Computed values

Q: What does PBEsol give for W diffusion along the Σ7 (0001) twist grain boundary in hcp Ru (remark: the same calculation in r2SCAN missed its lab check)?
A: The relative energy of substitutional W, referenced to the most stable W state there is 0.00 eV and the energy of the W_Ru–v_Ru pair above the most favourable W configuration there is 1.95 eV.

Task: estimate the RPBE result for tungsten diffusion along the CSL heterointerface of Cu(111) and β-phase Si3N4(0001) (matched at 9:1 surface cells, rotated by 0°, Si3N4 strained by -0.3% and -0.3%) (remark: the same calculation in r2SCAN missed its lab check; an idealized interface).
Answer: relative energy of substitutional W, referenced to the most stable W state there 0.00 eV, energy of the W_Cu–v_Cu pair above the most favourable W configuration there 0.48 eV and ΔE_int for W (interstitial or interstitialcy, relative to the most stable W state there) 0.24 eV